Simulation summary

Within HSE06, intermetallic LaAu4 (space group I4/mmm) is found to have a density of states within about 0.2 eV of the Fermi level of 0.307 states/eV per atom.